According to DFT (r2SCAN), a Ga atom (bonded to 4 O; 3.51 Å from the defect) at an O vacancy holding two H (charge 0; as two H on metals; the missing O was bonded to 2 In, 1 Ga and 1 Zn; nearest metals In at 1.6 Å, Ga at 1.8 Å, Zn at 2.7 Å, In at 3.3 Å and Ga at 3.8 Å) in amorphous In-Ga-Zn oxide (In:Ga:Zn = 1:3:2) (remark: such values missed their lab check; a learned potential made the glass; the structure isn't a minimum in HSE06; includes a lasting rearrangement of the glass) has a C_Q(⁷¹Ga) of 21.1 MHz and an asymmetry η<sub>Q</sub> of the quadrupole coupling tensor of 0.45.
At the hybrid DFT (HSE06) level, oxygen interstitial in low-density a-InGaZnO<sub>4</sub> with a density of 4.75 g cm⁻³ (peroxo site (q = 0 geometry), O(1)–In 2.17/2.25 Å, O(2)–Zn 2.09 Å, O(2)–In 2.16 Å) (remark: a learned potential made the glass; not checked against measurements, and a related check on crystals missed; a single hole may be bound too weakly; one site in one model; includes a lasting rearrangement of the glass) shows a charge-state transition level (0/-) under the CBM of 0.47 eV, a charge-state transition level (-/2-) under the CBM of 1.50 eV, a charge-state transition level (0/-) referenced to the VBM of 2.29 eV and a charge-state transition level (-/2-) referenced to the VBM of 1.26 eV.
According to r²SCAN+rVV10, wurtzite GaN with Y on 16.7% of the cation sites ((0001) film at -2% biaxial strain, one quasi-random Ga40Y8N48 cell) (remark: not checked against measurements) has an electromechanical coupling coefficient k_t² of 2.4 %.
According to hybrid DFT (HSE06), Te-substitutional Si in freestanding ML 2H-MoTe<sub>2</sub> (remark: a lower bound, as the guest's own compounds aren't counted; not checked against measurements) has a formation energy in charge state 0, Mo-rich conditions, with Si in equilibrium with diamond-structure Si of 1.07 eV and a formation energy in charge state 0, Te-rich conditions, with Si in equilibrium with diamond-structure Si of 1.57 eV.
At the DFT (r2SCAN) level, the hydrogen-decorated oxygen vacancy close to the a-Al<sub>2</sub>O<sub>3</sub>/bixbyite-In<sub>2</sub>O<sub>3</sub>(001) interface (distance from interface 1 into the amorphous Al<sub>2</sub>O<sub>3</sub>: 1.9 Å) (remark: one site in one model; includes a wider rearrangement of the stack; a lower structure may be missing; the passivant doesn't stay bonded at the defect; binding against interstitial H probably comes from the glass's unlike sites, not an attraction; its depth differs with its charge; not checked against measurements) shows a binding energy (positive if bound) relative to interstitial H 4.9 Å into the amorphous Al2O3 (Fermi level at mid-gap of bixbyite In2O3) of 0.97 eV.
At the r²SCAN ΔSCF on r²SCAN+rVV10 geometries level, a surface Al atom (bonded to 4 O, and to F of the adsorbate; 3.0 Å below the adsorbate-free surface's top heavy atom) beside reacted HF (split into F (on Al) and H (on O)) on amorphous Al2O3 with 7.2 F per nm² (coverage 0.90 per nm²) (remark: its lab check passed, but had no case like this; one small patch, and a learned potential made the glass; the surface is metastable, as it has a lower form; its calibration, in a metal, may not carry over; other products may be lower) shows an Al 2p3/2 core-electron binding energy (CEBE) from the adsorbate-free substrate's vacuum level on a scale anchored to one measured line of 81.88 eV.
According to rev-vdW-DF2, the elementary step cyclo[CH(O)CHCH<sub>2</sub>CHCHCH]* + O* -> cyclo[CCH(O)CHCHCHCH<sub>2</sub>]* + OH* on the Rh(211) surface (remark: not checked against measurements) has a reaction energy with each species adsorbed separately of -0.44 eV.
According to r²SCAN+rVV10, a free-standing (100) film of 6 cation layers cut from antipolar orthorhombic (Pbca) HfO2 (indexed on a 10.0 × 5.2 × 5.0 Å cell, with 1 × (O replaced by 2 F) on each face per 26 Å² cell) (remark: not checked against measurements) has an effective coordination number (ECN) in cation layer 1 from the surface, top and bottom averaged of 5.8, an effective coordination number (ECN) in cation layer 2 from the surface, top and bottom averaged of 6.8 and an effective coordination number (ECN) in cation layer 3 from the surface, top and bottom averaged of 6.9.
At the rev-vdW-DF2 with spin-orbit coupling level, a 4-layer stack of BN in Ab Ca Ab Ba stacking (stacking order: bottom → top, anions: uppercase) (remark: not checked against measurements) shows an electrostatic potential offset of layer 2 relative to layer 1 (averaged over each layer's atoms, layers labelled from the bottom) of -103.0 mV, an electrostatic potential offset of layer 3 relative to layer 2 (averaged over each layer's atoms, layers labelled from the bottom) of 134.0 mV and an electrostatic potential offset of layer 4 relative to layer 3 (averaged over each layer's atoms, layers labelled from the bottom) of -24.1 mV.
At the r²SCAN+rVV10 level, an oxygen vacancy (V_O) in the vicinity of the β-Ga<sub>2</sub>O<sub>3</sub>(-201)/amorphous SiO<sub>2</sub> interface (1.0 Å into the β-Ga2O3 from interface 1, total charge 0, reaction: the O vacancy + H2 → 2 H on its cations) (remark: one path at one site in one model; not checked against measurements) shows an E<sub>a</sub> (forward) of 1.73 eV, a backward barrier of 1.90 eV and an energy difference between final and initial states, E<sub>f</sub> − E<sub>i</sub> of -0.16 eV.
According to r²SCAN with HSE06 band edges, a zinc-on-calcium substitution (Zn<sub>Ca</sub>) in fluorite CaF<sub>2</sub> (optimal growth conditions for doping, Zn at 0 eV and Ca at -4.92 eV on a chemical-potential scale where the pure elements are 0) (remark: not checked against measurements) has a defect formation energy ΔH<sub>D</sub>,q (q = 0, E<sub>F</sub> = E<sub>V</sub>) of 0.74 eV, a defect formation energy ΔH<sub>D</sub>,q (q = -1, E<sub>F</sub> = E<sub>V</sub>) of 8.49 eV, a defect formation energy ΔH<sub>D</sub>,q (q = -2, E<sub>F</sub> = E<sub>V</sub>) of 16.10 eV and a formation energy ΔE<sub>f</sub> with the Fermi level at the center of the bandgap of 0.74 eV.
According to rev-vdW-DF2, pseudomorphic aluminum on silver (110) (remark: the same calculation in r2SCAN+rVV10 missed its lab check on wetting) has a differential formation energy per atom of monolayer 1, unstrained bulk metal reference (wetting if negative) of -0.18 eV, a layer 2 addition energy per atom, relative to the equilibrium bulk metal of 0.02 eV, a layer 3 addition energy per atom, relative to the equilibrium bulk metal of -0.10 eV, an energy per unit area to cover the bare substrate with one monolayer taken from the bulk metal of -0.25 J m-2, an average energy per atom to desorb the whole first monolayer as free atoms of 3.53 eV and an energy per atom to bury the first monolayer beneath the top substrate layer of -0.03 eV.
At the LAK + Landauer transport level, P substituting for Sc at the Σ11 (113)[1-10] symmetric tilt grain boundary in L12 Al3Sc (solute coverage 1.81 atoms/nm²) (remark: the same calculation in r2SCAN missed its lab check on pure metals' clean boundaries; the solute changed the boundary's structure; may not be converged) shows an impurity-induced excess boundary resistance (resistance × area) of -0.3 fΩ m², an area-normalized resistance of 1.47 fΩ m², a mean electron reflection probability of 45.7 % and a specific Landauer conductance (per unit area) of 0.3100 ×10¹⁵ S/m².
According to DFT (r2SCAN), an In atom (bonded to 6 O at 2.13 to 2.42 Å) in a-In<sub>2</sub>O<sub>3</sub> (defect-free, melt-quenched sample 3) (remark: such values missed their lab check, which had only other elements; a learned potential made the glass) has a ¹¹⁵In quadrupole coupling C_Q (eQV_zz/h) of 135 MHz and an asymmetry η<sub>Q</sub> of the quadrupole coupling tensor of 0.62.
According to harmonic transition-state theory on r²SCAN+rVV10//rev-vdW-DF2, splitting of chemisorbed SiBr<sub>2</sub>CH<sub>3</sub> into adsorbed SiBrCH<sub>3</sub> and a bromine adatom on Si-terminated WSi<sub>2</sub>(112) with the tetragonal structure (remark: the same calculation in rev-vdW-DF2 missed its lab check on barriers; no saddle, as the path falls straight to the products) has a log10 of the rate constant of the forward reaction in s⁻¹ at 200 °C of 8.3, a log10 of the rate constant of the forward reaction in s⁻¹ at 300 °C of 9.0, a log10 of the rate constant of the forward reaction in s⁻¹ at 400 °C of 9.5 and a log10 of the reverse rate constant in s⁻¹ at 300 °C, per site at unit coverages of 4.5.
According to rev-vdW-DF2//r²SCAN+rVV10, the reaction [C4H10O3P]* + MoO2Cl2 → Cl* + [C4H10O3P]MoO2Cl* at a full inhibitor layer of butylphosphonic acid (bound by BuPO3H2 → PC4H10O3* + ½ H2; 5.4 per nm²), less one molecule per cell, on pristine Cu(111) (1.48 nm² surface unit cell) (remark: not checked against measurements; the reference layer relaxed to a lower form; the top may be a constrained point on the way into the layer) has an E<sub>TS</sub> relative to the separated reactants of 0.24 eV.